Simulation summary

Calculations on GaTi2N (R-3m) with GGA-PBEsol yield a frequency of the lowest Γ-point optical mode (negative values denote imaginary frequencies) of 133.3 1/cm.
Calculations on CV2 (P-3m1) (+3.6% [0001]/[1-100] shear strain) with HSE yield a frequency of the lowest Γ-point optical mode (negative values denote imaginary frequencies) of 198.1 1/cm.
With LDA, we obtain for Ir4Nb (I4/m) (remark: doubtful: it includes the strain energy of another functional's geometry) a ΔEf of -0.33 eV/atom.
With GGA-PBEsol, we obtain for GaFe7 (I4/mmm) ((110)-plane biaxial strain: +3%) a density of states within about 0.2 eV of the Fermi energy of 0.944 states/eV per atom, a spin polarisation in the vicinity of the Fermi level of -0.95 %, a maximum site-projected spin moment of 2.365 Bohr magnetons, an energy relative to the unstrained structure of 12.35 meV per atom and a half-trace of the in-plane stress tensor (compression negative) of 6.108 GPa.
With DD-RSH-CAM, we obtain for Cd3STe2 (Imm2) (-1% biaxial strain in the (001) plane) a computed direct band gap of 1.614 eV.
Calculations on LaAgSi (I41md) (+2.4% biaxial strain in the (001) plane) with LDA yield a density of states within about 0.2 eV of the Fermi energy of 0.801 states/eV per atom, an energy relative to the unstrained structure of 9.651 meV per atom and a half-trace of the in-plane stress tensor (compression negative) of 2.729 GPa.
With MACE-MPA-0 (machine-learned potential), we obtain for AgCu5 (Pmmm) a ΔEf of 0.06 eV/atom.
With r²SCAN, we obtain for AlSrN (P4/nmm) a frequency of the lowest Γ-point optical mode (negative values denote imaginary frequencies) of 94.64 1/cm.
Calculations on ScAg2BO4 (I-4) (+2.4% [100]/[001] shear strain) with GGA-PBEsol (remark: without LO-TO splitting) yield a highest optical phonon frequency at Γ of 847 1/cm.
Calculations on MgCd2SeTe2 (Cm) with GGA-PBEsol yield a V/N of 31.6 Å3/atom.
Calculations on Nb5Ru (Cmmm) with LDA (remark: doubtful: it includes the strain energy of another functional's geometry) yield a ΔEf of -0.12 eV/atom.
With LC-ωPBE, we obtain for YScAlN3 (P3m1) (+2.4% uniaxial strain along [1-100], other dimensions held) a computed VBM–CBM gap of 6.18 eV.